Simulation summary

[r²SCAN+rVV10] InF3(01-12), ligand transfer F* + AlCl(CH3)2 → Cl* + AlF(CH3)2, which hands Cl to a top In atom (originally bonded to 6 F), 1.17 nm² cell (remark: the saddle may be that of another motion): interatomic Cl-In distance in the activated complex (bond made by the reaction) = 2.49 Å, interatomic Al-F distance in the activated complex (bond made by the reaction) = 1.91 Å, aluminum-chlorine distance in the transition-state geometry, for the bond that breaks = 2.46 Å, fluorine-indium distance in the transition-state geometry, for the bond that breaks = 2.36 Å, minimum possible magnitude of the TS imaginary frequency = 44 cm⁻¹
[r²SCAN+rVV10] clean (111) surface of bixbyite In2O3, ligand transfer O* + CCl4 → O-CCl3* + Cl*, which hands Cl to a top In atom (originally bonded to 5 O), surface area of 1.78 nm² per cell: interatomic Cl-In distance in the activated complex (bond made by the reaction) = 4.06 Å, interatomic C-O distance in the activated complex (bond made by the reaction) = 3.73 Å, carbon-chlorine distance in the transition-state geometry, for the bond that breaks = 2.54 Å, minimum possible magnitude of the TS imaginary frequency = 143 cm⁻¹